Computed values

nitrogen substituting for oxygen in amorphous InGaZnO4, site: O, original bonds: O–Ga 1.83 Å, O–Ga 1.85 Å, O–Zn 1.96 Å / HSE (remark: a learned potential made the glass; not checked against measurements, and a related check on crystals missed; the RPA puts such levels lower in energy; one site in one model) / (1+/1-) transition level below the conduction band: 0.96 eV